DFT results

## shorted metal-ferroelectric-metal structure of Pca2_1 HfO2(001) with W(110) as top and bottom electrodes, 10 cation planes thick, bcc W strained to fit the film, abrupt single-domain model, polarization counted from cubic fluorite, at the interface that the polarization points toward
r2SCAN+rVV10 results
remark: not checked against measurements
distance from the film's outermost cations to the electrode's first plane: 2.55 Å
buckling of the electrode's first plane: 0.37 Å
Bader charge of the nearer half of the electrode: -0.14 e/nm²
mean Bader charge of the film's outermost O: -1.26 e
greatest height of the film's O beyond its outermost cations: 0.87 Å

## wurtzite-phase Al0.67Sc0.33N(0001) layer between two molybdenum (110) contacts held at the same potential, 8 cation planes thick, ordered alloy with zigzag chains of the rarer cation, bcc Mo strained to fit the film, single domain, with 1/3 O added for each outermost cation at its top interface, polarized away from the top interface, at the interface that the polarization points toward
r2SCAN+rVV10 results
remark: not checked against measurements; an interface reacted
distance from the film's outermost cations to the electrode's first plane: 2.59 Å
buckling of the electrode's first plane: 0.46 Å
Bader charge of the nearer half of the electrode: -3.19 e/nm²
mean Bader charge of the film's outermost N: -2.21 e
greatest height of the film's N beyond its outermost cations: -0.32 Å

## ferroelectric Pca2_1 Hf0.5Zr0.5O2(001) film sandwiched between N-terminated TiN(111) electrodes under short-circuit conditions, 8 cation planes thick, ordered alloy, rock-salt TiN strained to fit the film, abrupt single-domain model, polarization counted from cubic fluorite, with 1 O added for each outermost cation at its top interface, polarized toward the top interface, at the interface that the polarization points away from
r2SCAN+rVV10 results
remark: not checked against measurements; an electrode reconstructed
distance from the film's outermost cations to the electrode's first plane: 3.60 Å
buckling of the electrode's first plane: 0.24 Å
Bader charge of the nearer half of the electrode: 2.38 e/nm²
mean Bader charge of the film's outermost O: -1.29 e
greatest height of the film's O beyond its outermost cations: 1.30 Å

## a shorted capacitor of polar (Pca21) Hf0.5Zr0.5O2 (001) between Ta-ended TaN(111) electrodes, 8 cation planes thick, ordered alloy, rock-salt TaN strained to fit the film, abrupt single-domain model, polarization counted from cubic fluorite, with 1 O removed for each outermost cation at its top interface, polarized toward the top interface, at the interface that the polarization points toward
r2SCAN+rVV10 results
remark: not checked against measurements; an electrode reconstructed; the film reconstructed here
distance from the film's outermost cations to the electrode's first plane: 2.51 Å
buckling of the electrode's first plane: 0.46 Å
Bader charge of the nearer half of the electrode: -4.13 e/nm²